First-principles data

Within DFT-PBEsol, a neutral B-site vacancy (V_B) in ScNb2B6 [No. 162] (54-atom simulation cell) is found to have a N(E) within ~0.4 eV of EF of 0.190 states/eV per atom.

Within DFT-PBEsol, BiNiF6 [No. 148] (remark: doubtful) is found to have a degree of spin polarisation around EF of 43.33 %.

Within r²SCAN+D3(BJ)-ATM, the neutral Sc self-interstitial (Sc_i) in Sc2Ga2GeO8 [No. 12] (26-atom simulation cell) is found to have a net spin magnetization integrated over the cell of 1 μB and a largest local spin magnetic moment μ_spin of 0.179 μB.

A neutral Ni antisite on the Sn site (Ni_Sn) in UNi4Sn [No. 216] (24-atom simulation cell) was studied in DFT (LDA), where its N(E) within ~0.4 eV of EF equals 1.592 states/eV per atom and its largest local spin magnetic moment μ_spin equals 0.011 μB.

Within DFT-PBEsol, PbBrI [No. 62] is found to have a volume of 32.8 Å3/atom.

PdSeI2(010) [No. 2] (6.3 Å thick layer) was studied in PET-MAD-S 1.6 (machine-learned potential), where its γ_surf equals 0.35 J/m2.

LuCuO3 [No. 62] was studied in DFT (r2SCAN), where its volume equals 10.8 Å3/atom.

Within DFT-PBEsol, Pt5NiCu6(001) [No. 71] (17.1 Å thick layer) is found to have a mean nearest-neighbour (NN) spacing of 2.563 Å, a z_max − z_min of the slab's atomic positions of 15.16 Å and a minimum distance between any two atoms of 2.517 Å.

Ti3TaC2N2(11-20) [No. 166] (6.1 Å thick layer) was studied in DFT-PBEsol, where its electron work function equals 3.90 eV.

BaMnP2S8(10-10) [No. 147] (10.0 Å thick layer) was studied in hybrid DFT (HSE06), where its theoretical electronic band gap equals 1.43 eV.

Within DFT (r2SCAN), HfRhPdSn [No. 216] is found to have a formation energy per atom of -0.74 eV atom⁻¹.

Within vdW-DF-cx, Sr2Pd3AgBi4 [No. 115] is found to have a N(E) within ~0.4 eV of EF of 0.436 states/eV per atom.

GaAlInN3 [No. 9] was studied in HLE16 (remark: doubtful), where its harmonic mean of the directional hole effective masses equals 0.615 m_e.

A neutral Nb-site vacancy (V_Nb) (next to 1 Al and 13 Nb) in Nb8Al [No. 69] (36-atom simulation cell) was studied in DFT (r2SCAN), where its mean outward displacement of first-shell atoms from the defect site equals -0.034 Å and its displacement d_max of the most displaced host atom equals 0.325 Å.

A neutral Ti-site vacancy (V_Ti) (next to 4 C and 2 O) in Ti4C3O [No. 65] (32-atom cell, μi = μi(pure element)) was studied in r²SCAN+D3(BJ)-ATM, where its defect formation energy equals 5.17 eV.

Substitutional Si on the As site (Si_As) in FrRb2Ag3As2 [No. 166] (site fraction 1/8) was studied in mBEEF, where its substitutional energy equals 2.35 eV.